Calculated properties

Within vdW-DF2, RbKMg2Sb2 (P4mm) (remark: doubtful) is found to have a harmonic average of the effective mass of holes over crystal directions of 0.552 m₀. Within PBEsol, YPdGa2Al4 (P4/mmm) is found to have an a-axis lattice constant of 4.154 Å, a c lattice constant of 8.291 Å, a density ρ of 5.137 g cm⁻³ and a ⟨dNN⟩ of 2.567 Å. Pb2SnSTe2 (P3m1) (+1.6% (0001) biaxial strain) was studied in LDA, where its softest optical mode frequency at q = 0 (negative if unstable) equals -47.85 cm^-1. Sr2ScO4 (I4/mmm) was studied in PBEsol, where its ΔEf equals -2.84 eV per atom.